Computed values

TiNbRu4Al2 in R-3m; LDA (remark: doubtful); mean density of states in a window of roughly ±0.4 eV centred on E_F 0.468 states/eV per atom
TiSi in Cmmm, neutral silicon-on-titanium antisite defect, cell size N_atoms = 32; r2SCAN; mean density of states in a window of roughly ±0.4 eV centred on E_F 0.549 states/eV per atom
ZrRuP in P31m, ruthenium-site gold, sublattice concentration 1/9; AM05; mean density of states in a window of roughly ±0.4 eV centred on E_F 0.530 states/eV per atom
CuAlSnO4 in Imma; PBEsol (remark: doubtful); mean density of states in a window of roughly ±0.4 eV centred on E_F 0.240 states/eV per atom; spin polarization near the Fermi level -32.19 %
ZrTiH2 in P-4m2; PBE; mean density of states in a window of roughly ±0.4 eV centred on E_F 0.644 states/eV per atom
NiSi2 in Fm-3m; LAK; mean density of states in a window of roughly ±0.4 eV centred on E_F 0.263 states/eV per atom
Ta3B2 in P4/mbm, neutral boron-site vacancy, cell size N_atoms = 30; PBE; mean density of states in a window of roughly ±0.4 eV centred on E_F 0.365 states/eV per atom
Hf2CSn MAX phase in P63/mmc, neutral tin-site vacancy, cell size N_atoms = 32; PBEsol (remark: doubtful); mean density of states in a window of roughly ±0.4 eV centred on E_F 0.421 states/eV per atom
fcc Au, substitutional indium impurity, doped with 12.5% indium; WC (remark: doubtful: the k-mesh, or the interpolation on it, may be too coarse); mean density of states in a window of roughly ±0.4 eV centred on E_F 0.279 states/eV per atom
Ti5Te4 in I4/m, neutral native titanium interstitial, cell size N_atoms = 27; LDA; mean density of states in a window of roughly ±0.4 eV centred on E_F 0.910 states/eV per atom
BaSrSi4 in I-4m2, neutral strontium-site vacancy, cell size N_atoms = 30; vdW-DF2; mean density of states in a window of roughly ±0.4 eV centred on E_F 0.373 states/eV per atom
FePt2Ni in P4/mmm, iron-site manganese, doped with 12.5% manganese; PBE; mean density of states in a window of roughly ±0.4 eV centred on E_F 0.901 states/eV per atom; spin polarization near the Fermi level -41.63 %; total magnetic moment per cell 38.4 μ_B; largest on-site spin moment 3.708 μ_B
Nb2CN in P3m1, neutral C vacancy, 36-atom cell; PBE; mean density of states in a window of roughly ±0.4 eV centred on E_F 0.576 states/eV per atom
Sn6C5Ge in P3m1; r2SCAN; mean density of states in a window of roughly ±0.4 eV centred on E_F 0.121 states/eV per atom
K2Pb3P in R-3m; WC (remark: doubtful); mean density of states in a window of roughly ±0.4 eV centred on E_F 0.420 states/eV per atom
Ta2W3CN4 in P-6m2, carbon-site sulfur, sublattice concentration 1/4; PBEsol; mean density of states in a window of roughly ±0.4 eV centred on E_F 0.371 states/eV per atom
BaMg4La in F-43m; PBEsol; mean density of states in a window of roughly ±0.4 eV centred on E_F 0.934 states/eV per atom
RuCoAl2 in P4/mmm, neutral aluminum-on-ruthenium antisite defect, cell size N_atoms = 32; PBEsol; mean density of states in a window of roughly ±0.4 eV centred on E_F 0.488 states/eV per atom
Ni8TiGeSi6 in R3; PBEsol; mean density of states in a window of roughly ±0.4 eV centred on E_F 0.466 states/eV per atom; mixing energy relative to Ni4GeSi3 and Ni4TiSi3 in the R3 structure -22.76 meV/atom
Si4Ge3C in P3m1; LDA; mean density of states in a window of roughly ±0.4 eV centred on E_F 0.134 states/eV per atom
rock-salt LaSb, neutral antimony-site vacancy, cell size N_atoms = 32; PBE+D3(BJ); mean density of states in a window of roughly ±0.4 eV centred on E_F 0.330 states/eV per atom
Fe2Pt3Ni3 in P4mm; WC; mean density of states in a window of roughly ±0.4 eV centred on E_F 0.920 states/eV per atom; spin polarization near the Fermi level -48.27 %; largest on-site spin moment 3.047 μ_B
GaAlCO in P3m1, aluminum-site zinc, sublattice concentration 1/9; AM05; mean density of states in a window of roughly ±0.4 eV centred on E_F 0.094 states/eV per atom
CoAl in R-3m, neutral aluminum-site vacancy, cell size N_atoms = 32; PBEsol; mean density of states in a window of roughly ±0.4 eV centred on E_F 0.912 states/eV per atom; spin polarization near the Fermi level -32.30 %; largest on-site spin moment 0.956 μ_B
YAuPb in F-43m, neutral Au vacancy, 24-atom cell; PBEsol; mean density of states in a window of roughly ±0.4 eV centred on E_F 0.218 states/eV per atom
Ge2SbAuTe5 in P3m1; optB88-vdW; mean density of states in a window of roughly ±0.4 eV centred on E_F 0.516 states/eV per atom
RuCoNi2Si8 in Cmmm; PBE; mean density of states in a window of roughly ±0.4 eV centred on E_F 0.275 states/eV per atom
NbWSi4 in C2/m, -3% biaxial strain in the (001) plane, {101} in the parent tetragonal cell; PBEsol; mean density of states in a window of roughly ±0.4 eV centred on E_F 0.254 states/eV per atom
TaNb2N3 in P-6m2, neutral nitrogen-site vacancy (next to 6 Nb), cell size N_atoms = 24; PBE; mean density of states in a window of roughly ±0.4 eV centred on E_F 0.291 states/eV per atom
NbWSe3Te in P3m1, selenium-site iodine (site 2 of 3), sublattice concentration 1/12; LDA (remark: doubtful: the average over energy may be far from the value at the Fermi level itself, and can even change the other way); mean density of states in a window of roughly ±0.4 eV centred on E_F 0.369 states/eV per atom
SnSi3C2Ge2 in Pmm2, Sb substituting for Ge (2-fold site), under +3% of biaxial strain in the (001) plane (on the ordered crystal's own axes), 1 in 8; r2SCAN; mean density of states in a window of roughly ±0.4 eV centred on E_F 0.207 states/eV per atom
Mo6AlSi in Pm-3, neutral molybdenum-on-aluminum antisite defect, cell size N_atoms = 32; LDA; mean density of states in a window of roughly ±0.4 eV centred on E_F 0.584 states/eV per atom